Calculated properties

Compound  Space group  System  Theory  Result
monoclinic As$_2$Te$_3$  -  F at the Te position, on the 4i site with 3 As neighbours at a mean 2.82 Å  HSE06  nearest-neighbour distance d$_{NN}$ of F (neighbour: As), charge +1 1.78 Å; displacement of F from the lattice site in charge state +1 1.11 Å; nearest-neighbour distance d$_{NN}$ of F (neighbour: As), charge -1 1.79 Å; displacement of F from the lattice site in charge state -1 1.19 Å
monoclinic As$_2$Se$_3$  C2/m  F interstitial  DD-RSH-CAM  nearest-neighbour distance d$_{NN}$ of F (neighbour: As), charge +1 1.76 Å; nearest-neighbour distance d$_{NN}$ of F (neighbour: As), charge -1 1.79 Å